Relaxed structures from a DFT study of the aqueous cleavage of the Si-C bond of Si(OH)3-CH3 (a cluster model of a low-k organosilicate) by OH⁻; 4 further explicit waters

They can include metastable forms and fragments. Learned potentials proposed many of the starting structures.

The reactants' complex (1 C, 15 H, 8 O and 1 Si atoms, charge -1, singlet), relaxed in B3LYP-D4 in a continuum of water:
25
pbc="F F F"
O -0.173 1.471 1.553
Si -0.857 0.858 0.135
O 0.341 0.225 -0.715
O -1.994 -0.269 0.596
C -1.802 2.207 -0.721
O 2.728 -0.271 0.293
O 1.313 -0.666 2.656
O 0.904 1.115 -3.139
O -0.564 -2.473 1.586
O 0.347 -2.394 -1.055
H -0.787 1.885 2.178
H 1.831 -0.058 -0.112
H 3.034 -1.059 -0.179
H -1.129 3.03 -1.011
H -2.285 1.825 -1.635
H -2.589 2.623 -0.07
H 0.124 -1.926 2.032
H 1.956 -0.654 1.909
H 0.761 0.121 2.455
H 0.662 0.791 -2.22
H 0.057 1.331 -3.554
H -0.213 -2.602 0.674
H -1.617 -1.085 1.002
H -0.358 -2.634 -1.673
H 0.308 -1.391 -0.985

The products' complex (1 C, 15 H, 8 O and 1 Si atoms, charge -1, singlet), relaxed in B3LYP-D4 in a continuum of water:
25
pbc="F F F"
O -3.43 0.549 0.786
Si -1.917 0.547 0.083
O -1.036 1.553 1.054
O -2.128 1.349 -1.351
C 2.43 0.404 -0.103
O -1.299 -0.909 -0.085
O 0.049 -2.058 1.805
O 0.196 -1.464 -2.141
O 0.084 1.11 -3.001
O 0.585 0.349 2.929
H -4.077 -0.059 0.4
H -0.453 1.137 1.734
H -1.354 1.332 -1.963
H 2.145 -0.632 0.125
H 3.09 0.42 -0.982
H 2.954 0.838 0.761
H -0.376 -1.268 -1.325
H -0.565 -2.595 2.327
H -0.515 -1.635 1.071
H 1.068 -1.694 -1.788
H 1.524 0.989 -0.313
H 0.23 0.16 -2.746
H 0.826 1.589 -2.602
H 0.46 -0.579 2.597
H 1.508 0.565 2.725

An intermediate (1 C, 15 H, 8 O and 1 Si atoms, charge -1, singlet), relaxed in B3LYP-D4 in a continuum of water:
25
pbc="F F F"
O -1.366 0.677 0.301
Si 0.311 0.906 0.546
O 0.334 1.495 -1.17
O 1.391 -0.37 0.162
C 1.055 2.503 1.228
O 0.073 0.192 2.183
O -1.975 -1.251 -1.611
O -0.119 -0.038 -3.294
O -0.025 -2.767 -0.277
O -1.055 -2.279 2.334
H -1.792 0.323 1.095
H 1.106 2.046 -1.357
H 1.752 -0.273 -0.732
H 0.233 3.175 1.532
H 1.667 2.323 2.126
H 1.669 3.053 0.496
H 0.883 0.187 2.711
H -1.394 -0.931 -2.339
H -1.854 -0.553 -0.925
H 0.095 0.539 -2.5
H 0.66 -0.602 -3.411
H 0.551 -1.99 -0.094
H -0.762 -2.369 -0.796
H -0.655 -1.371 2.335
H -0.781 -2.625 1.458
